Computed values

According to r2SCAN, CoNi2B (Pnma) has an average volume per atom of 9 Å³/atom. According to HSE06, Mg5Se4S (Immm) has an average volume per atom of 20 Å³/atom. At the r2SCAN+U level, BiNi2InO6 (R3) shows an average volume per atom of 12 Å³/atom. According to HSE06, InSI (indium sulfoiodide) (P21/c) has an average volume per atom of 38 Å³/atom. At the r2SCAN+rVV10 level, MgAu2 (Cmcm) shows an average volume per atom of 17 Å³/atom. According to r2SCAN, Ti2WPd (Fm-3m) has an average volume per atom of 15 Å³/atom. According to r2SCAN+rVV10, Gd2Os (I4/mmm) has an average volume per atom of 26 Å³/atom. According to r2SCAN+rVV10, AgCuInGaTe4 (I-4) has an average volume per atom of 30 Å³/atom. According to r2SCAN, Co3GaAl3 (R-3m) has an average volume per atom of 13 Å³/atom. According to r2SCAN+rVV10, Ag2SnSe2S (Cmc21) has an average volume per atom of 26 Å³/atom. According to r2SCAN, CaAgF4 (I4/mcm) has an average volume per atom of 14 Å³/atom. According to r2SCANh, Bi6O8S (R-3) has an average volume per atom of 19 Å³/atom.